{"formula": "hydroxylated α-cristobalite SiO2(101) (single silanols, 4.9 OH/nm²)", "case": "band of the antisymmetric C-H stretch of CH3 bonded to N (the lower in wavenumber of 2 such; 3 modes per cell) at the reacting site after the step Zn-O-H* + Hf(NMe2)4 → Zn-O-Hf(NMe2)3* + HNMe2 (earlier: ZnMe2 binds at O-H and loses Me as CH4, then H2O replaces the grafted group's Me with OH, releasing CH4), slab model with a cell area of 1.6 nm²", "xc": "rev-vdW-DF2", "remark": "the product may have lower forms", "mean length of the stretching bonds [Å]": 1.110}